## tetragonal ordered Hf₀.₅Zr₀.₂₅Ti₀.₂₅O₂ in I4̄2m, V_O⁰ (3-fold site), 24-atom cell, from the pure elements
SevenNet-0 (machine-learned potential) results
energy of formation: 6.2 eV

## TiSnS3Se in P3m1, neutral Ti vacancy, 24-atom cell
HSE06 results
net μ_spin per cell: 2.006 Bohr magnetons
maximum site-projected spin moment: 0.352 Bohr magnetons